Simulation summary

We ran r²SCAN on an O atom (bonded to 1 In, 2 Ga and 1 Zn; 2.72 Å from the defect) at an O vacancy (charge 0; the missing O was bonded to 2 Ga and 1 Zn; nearest metals Ga at 1.6 Å, Ga at 1.6 Å, Zn at 2.0 Å, Zn at 3.8 Å and In at 3.8 Å) in amorphous InGaZnO4 (remark: not checked against measurements; a learned potential made the glass; with the core hole its sign may differ) and found that its O 1s binding energy shift in the initial-state approximation, relative to the O mean in the pristine film is 0.43 eV and its initial-state O 1s core-level binding energy shift relative to the same atom in the defect-free structure is 0.10 eV.